First-principles data

Formula  Symmetry  Theory  Result
ScLuK$_{2}$S$_{4}$  R-3m  a calculation of effective masses (r²SCAN on HSE06's structure, without spin-orbit coupling)  minimum eigenvalue of the hole effective-mass tensor 0.58 m_0; maximum eigenvalue of the hole effective-mass tensor 14.82 m_0; energy separation between the highest and second-highest valence bands at the VBM k-point 0.00 eV; minimum interband spacing to the next-higher band over near-edge electron states 0.47 eV; minimum energy spacing between the highest and second-highest valence bands near the band edge 0.00 eV; r2SCAN mean effective mass m* of the heavier carrier type 1.02 m_0
AuCu3-type Bi$_{3}$La  -  PBEsol with the coupling to phonons  linear specific heat coefficient 9.62 mJ/(mol K²)